Crystal	System	Functional	Remark	Result
elementary step *CHNH → *CNH + *H over Sc/Si-terminated ScSi(010) (lattice parameters ordered c < a < b)	-	RPBE//rev-vdW-DF2	not checked against measurements	reaction energy (each species adsorbed separately) -0.03 eV
decomposition of adsorbed Al(N(CH₃)₂)3Cl to adsorbed Al(N(CH₃)₂)2Cl and adsorbed N(CH₃)₂ on IrAl(110) terminated by both Al and Ir	-	RPBE//rev-vdW-DF2	this method puts whole depositions too far uphill	reaction energy (each species adsorbed separately) -0.84 eV
reaction SiCH3* + H* → CH4* + Si* on Si-terminated MnP-type RhSi(011) (axes b < a < c)	-	rev-vdW-DF2	not checked against measurements	reaction energy (each species adsorbed separately) 0.10 eV
cyclo[CCHCHCHCHCH]_ad → CHCHCHCCHCH_ad on the (101̄1) surface of Ru	-	optB88-vdW//rev-vdW-DF2	not checked against measurements	reaction energy (each species adsorbed separately) 0.08 eV
otherwise hydrogen-covered silicon (110) surface	reaction SiH2Cl* + H* → SiH2* + HCl(g) (elimination from an adsorbed fragment; the group's Cl leaves with the other site's H) at two bonded surface atoms (Ge-SiH2Cl and Ge-H), 1.25 nm² cell	HSE06-D3(BJ)//r2SCAN+rVV10 with a ωB97M-V cluster correction	not checked against measurements; the path's product lies well above the lowest	reaction energy (to the separated products) 3.07 eV
reaction NCHO* + O* → NCO* + OH* on the Cu(111) surface	-	rev-vdW-DF2	not checked against measurements	reaction energy (each species adsorbed separately) -1.01 eV
the reaction CHNH2* → NH2* + CH* on Mo(111)	-	RPBE//rev-vdW-DF2	not checked against measurements	reaction energy (each species adsorbed separately) -1.16 eV
amorphous SiO₂ with 4.1 OH/nm²	reaction OH* + iPrOH → OiPr* + H2O (iPrOH = isopropanol), 1.45 nm² cell	ωB97M-V//r2SCAN+rVV10	not checked against measurements; one patch of a glass that a learned potential made; the slab has a lower form	reaction energy (from the separated reactants to the separated products) -0.19 eV
amorphous HfO₂ with 6.7 OH/nm²	reaction O-H* + GeH4 → O-GeH3* + H2, 1.19 nm² cell	optB88-vdW//r2SCAN+rVV10	not checked against measurements; one patch of a glass that a learned potential made	reaction energy (from the separated reactants to the adsorbed products) -0.07 eV; reaction energy (from the separated reactants to the separated products) 0.03 eV; desorption energy of the gaseous product 0.10 eV
reaction Mo((CH3)3CNH)((CH3)3CN)(NH3)* → Mo((CH3)3CNH)((CH3)3CN)(NH2)* + H* on Mo/N-terminated β-Mo2N(001)	-	optB88-vdW//rev-vdW-DF2	this method puts whole depositions too far uphill; the program warned about an electronic state	reaction energy (each species adsorbed separately) -0.59 eV
splitting of surface-bound Si₂Cl₆ into 2 surface-bound SiCl₃ fragments on silicon-terminated NiSi₂(111)	-	RPBE//rev-vdW-DF2	not checked against measurements	reaction energy (each species adsorbed separately) -0.98 eV
H transfer to the surface, SiH₃OC(CF₃)(CHC(CF₃)(O))* → SiH₂OC(CF₃)(CHC(CF₃)(O))* + H*, on Rh(211)	-	optB88-vdW//rev-vdW-DF2	not checked against measurements	reaction energy (each species adsorbed separately) -1.10 eV
reaction Ti(CH3)Cp2* → TiCp2* + CH3* on Si-terminated C54-TiSi2(111)	-	RPBE//rev-vdW-DF2	this method puts whole depositions too far uphill	reaction energy (each species adsorbed separately) -0.30 eV
the reaction RuCl(CO)2* → Ru(CO)2* + Cl* on Ru/Si-terminated CsCl-type RuSi(110)	-	RPBE//rev-vdW-DF2	this method puts whole depositions too far uphill	reaction energy (each species adsorbed separately) 0.35 eV
formation of adsorbed EtCp and SiH₃ from adsorbed cyclo[C(CH₂CH₃)(SiH₃)CHCHCHCH] on silicon-terminated IrSi(011) (axis convention b < a < c)	-	rev-vdW-DF2	not checked against measurements	reaction energy (each species adsorbed separately) -1.09 eV
reaction Al(MeCp)(CH3)* → Al(CH3)* + (MeCp)* on Al/Sc-terminated Al3Sc(111)	-	rev-vdW-DF2	this method puts whole depositions too far uphill	reaction energy (each species adsorbed separately) -0.87 eV
I abstraction from adsorbed SiI₃OC(CH₃)(CHC(CH₃)(O)), giving SiI₂OC(CH₃)(CHC(CH₃)(O))* + I*, on Co/Si-terminated CoSi(100)	-	rev-vdW-DF2	not checked against measurements; a lower, chelated state may have been missed; an adsorbate has partly split	reaction energy (each species adsorbed separately) -1.61 eV
elementary step NiCl₂* + SiI₃* → NiCl* + SiClI₃* on Ni/Si-terminated NiSi(111)	-	RPBE//rev-vdW-DF2	this method puts whole depositions too far uphill	reaction energy (each species adsorbed separately) 0.59 eV
W(110) (clean surface)	reaction Hthd → thd* + H* (by O-H scission; Hthd = 2,2,6,6-tetramethyl-3,5-heptanedione (enol)), 1.48 nm² cell	rev-vdW-DF2//r2SCAN+rVV10	not checked against measurements	reaction energy (from the separated reactants to the adsorbed products, with the surface annealed) -3.99 eV
reaction Mo((CH3)3CN)(N(CH3)2)* → Mo((CH3)3CN)* + N(CH3)2* on Si-terminated hexagonal MoSi2(10-11)	-	optB88-vdW//rev-vdW-DF2	this method puts whole depositions too far uphill	reaction energy (each species adsorbed separately) -0.42 eV
amorphous Si₃N₄ film surface with NH₂ and NH site densities of 4.3 and 4.3 nm⁻², respectively	reaction iPrOH → OiPr* + H* (by O-H scission, opening one of the surface's Si-N bonds; iPrOH = isopropanol), 1.16 nm² cell	HSE06-D3(BJ)//r2SCAN+rVV10	not checked against measurements; its edge-sharing tetrahedra may be unusually reactive; one patch of a glass that a learned potential made; the slab has a lower form	reaction energy (from the separated reactants to the adsorbed products) -1.03 eV
Co(0001) with 1 ML of H in fcc hollow sites	reaction SiMe3(NMe2) → SiMe3* + NMe2* (with further changes of bonds; SiMe3(NMe2) = (dimethylamino)trimethylsilane), 0.84 nm² cell	r2SCAN+rVV10	not checked against measurements; a product has no bond to the surface, and might desorb; other bonds change too	reaction energy (from the separated reactants to the adsorbed products) 1.11 eV
bare TiN(100)	reaction HfCl4 → HfCl3* + Cl* (dissociative adsorption), 1.16 nm² cell	r2SCAN+rVV10	not checked against measurements; its electronic state is in doubt	reaction energy (from the separated reactants to the product) -2.15 eV
reaction Ni(dmap)2* → Ni(CH3N(CH3)CH2C(CH3)O)(dmap)* + H* on Al/Ni-terminated NiAl(110)	dmap: 1-dimethylamino-2-propoxide	rev-vdW-DF2	this method puts whole depositions too far uphill	reaction energy (each species adsorbed separately) -0.59 eV
amorphous Al₂O₃ with 7.2 OH/nm²	reaction O-[C4H12NSi]* + MoF6 → O-MoF5* + [C4H12NSi]F at a full inhibitor layer of bis(dimethylamino)dimethylsilane (bound by SiMe2(NMe2)2 + H* → SiC4H12N* + C2H7N; 1.8 per nm²), less one molecule per cell,, 1.11 nm² cell	HSE06-D3(BJ)//r2SCAN+rVV10	not checked against measurements; one patch of a glass that a learned potential made; other bonds change too; the slab has a lower form	reaction energy (from the separated reactants to the adsorbed products) -1.57 eV; reaction energy (from the separated reactants to the separated products) -0.88 eV
otherwise H-covered Si(001)-2×1	reaction Cl* + H* → HCl(g) (recombinative desorption) with one atom from each of two neighbouring top atoms that aren't dimerised (SiH-Cl and SiH-H), 2.36 nm² cell	RPBE//r2SCAN+rVV10	not checked against measurements	reaction energy (to the separated products) 0.42 eV; reaction energy (to the adsorbed products, before desorption) 0.49 eV; desorption energy of the gaseous product -0.08 eV